DFT results

Task: estimate the r2SCAN meta-GGA result for a neutral Ge-on-Si antisite in Ti2SiGe (Pmmm) (32-atom cell).
Answer: average outward breathing displacement of the defect's nearest neighbours 0.031 angstrom and displacement d_max of the most displaced host atom 0.080 angstrom

Q: What does DFT (PBEsol) give for neutral antisite Ti on the Nb sublattice in triclinic Nb2Ti2C3 (No. 2) (28-atom supercell)?
A: The D(E) averaged from about 0.4 eV below to about 0.4 eV above EF is 0.392 states/eV per atom.